Simulation summary

We ran DFT-r2SCAN on cubic InMgPd2 in Fm-3m, no. 225 and found that its electron-phonon mass enhancement parameter λ is 0.323 and its electronic mean free path at room temperature is 16.62 nm.